Computed values

Hf–O bond cleavage in Hf(OH)3-OHf(OH)3 (HfO2 cluster model) by acetic acid in aqueous solution, 3 additional explicit water molecules, 1 M etchant, pathway in which the metal first binds the incoming group | LC-ωPBE-D3(BJ)/SMD//B3LYP-D4 (remark: this method missed its lab check; the change with temperature is unreliable; the metal has fewer neighbors than in many solids, so may react far more easily than its film; the metal may hold too few waters; ωB97M-V's barriers on metals are below measured ones; forms with a further bridge, which can be much lower, were left out) | log10 of the per-bond transition state theory rate in s⁻¹ at 80 °C in 1 M etchant: 4.5